[r2SCAN] Nd3MoCr2B12 (C2/m, monoclinic), (011) slab: work function = 3.61 eV
[r2SCAN] ReOs3 (P6_3/mmc, hexagonal), (30-31) slab: work function = 5.15 eV
[r2SCAN] ReB2-type RuB2, (21-30) slab: work function = 5.08 eV
[r2SCAN] MnFeGe2 (P2_1, monoclinic), (100) slab: work function = 4.52 eV
[r2SCAN] Sc3ON (R-3, rhombohedral), (10-14) slab: work function = 2.94 eV
[PBEsol] TaSi2 (I4/mmm), (211) surface: work function = 4.48 eV; vs observed: TaSi2 (P6222): work function = 4.71 eV (298 K)
[PBEsol] ScW2C3 (P6_3/mmc, hexagonal), (10-10) slab: work function = 4.23 eV
[r2SCAN] Zr3Ni2CuSn3 (P3m1, trigonal), (11-20) slab, spin-restricted: work function = 4.26 eV
[r2SCAN] CoZn3 (P6_3/mmc, hexagonal), (0001) slab: work function = 4.52 eV
[r2SCAN] HfZrB4 (P6/mmm, hexagonal), (10-12) slab: work function = 4.16 eV
[PBEsol] Ta5VRe4 (P4/mmm, tetragonal), (112) slab: work function = 4.14 eV
[r2SCAN] YRhC (P4_2/mmc, tetragonal), (001) slab: work function = 4.45 eV
[r2SCAN+rVV10] Cd4Mn5SbTe8 (I-4m2, tetragonal), (332) slab: work function = 5.33 eV
[r2SCAN] NbW3 (Pm-3n, cubic), (111) slab: work function = 4.10 eV
[r2SCAN] NaAu2Tl (Pmma, orthorhombic), (001) slab: work function = 3.43 eV
[r2SCAN] Ti3Mo4C7 (R-3m), (01-18) surface: work function = 3.78 eV
[r2SCAN+rVV10] TiNb2 (P21/m), (310) surface: work function = 4.64 eV
[PBEsol] HfTi2Nb3 (Cmmm), (150) surface: work function = 3.75 eV
[r2SCAN] Sc2NbB5 (Cmcm), (010) surface: work function = 3.69 eV
[r2SCAN] K2NiF4-type Sr2RuO4, (001) slab: work function = 2.39 eV
[r2SCAN+rVV10] Ta2WSb (P4_2/mmc, tetragonal), (221) slab: work function = 4.15 eV
[LDA] RbAuZn (P-3m1, trigonal), (0001) slab: work function = 1.70 eV
[r2SCAN+rVV10] PaRu3C (Pm-3m), (310) surface: work function = 4.05 eV
[PBEsol] AgO (C2/c, monoclinic), (31-1) slab: work function = 5.76 eV
[r2SCAN+rVV10] Sr14Ge11N6 (Pmmn), (001) surface: work function = 2.55 eV
[r2SCAN] Ta3B2 (P4/mbm, tetragonal), (211) slab: work function = 4.06 eV
[r2SCAN] Y3As2Se (Immm, orthorhombic), (103) slab: work function = 2.93 eV
[r2SCAN] Ta5W4B2 (Cmmm, orthorhombic), (170) slab: work function = 4.56 eV
[r2SCAN] Nb3W (Pmma, orthorhombic), (101) slab: work function = 3.66 eV
[r2SCAN] KGa5SnP6 (P3m1, trigonal), (11-20) slab: work function = 4.59 eV
[r2SCAN] LiGa2Al (P4/mmm, tetragonal), (212) slab: work function = 4.00 eV
[r2SCAN+D4] Ti (R-3m), (10-17) surface: work function = 3.98 eV; vs observed: Ti (P63/mmc): work function = 4.1 eV (polycrystal, preferred literature value)